| Formula | Space group | Case | Method | Mean separation of the defect's phosphorus atom from 3 neighbouring phosphorus atoms in a cell of 64 lattice sites sampled at one k-point [angstrom] |
|---|---|---|---|---|
| zincblende indium phosphide | F4̄3m, no. 216 | P antisite on the In site paired with Cd on the In site, charge -1, C1 symmetry | HSE06 at r2SCAN's lattice | 2.253 |